DFT results

- substrate-free film of 6 cation layers cut parallel to (100) from crystalline TiO2 of the α-PbO2 structure type (Pbcn), planes indexed using lattice constants 4.5, 5.5, 4.9 Å, after adsorption of 3 H2O on each face of the 27 Å² cell: r2SCAN on r2SCAN+rVV10 geometries (remark: not checked against measurements; these methods wrongly put other TiO2 phases below rutile) excess energy over bulk rutile (space group P42/mnm) and isolated H2O at 0 K -127.6 meV per cation, bulk energy difference ΔE (parent crystal minus P42/mnm rutile) -19.5 meV per cation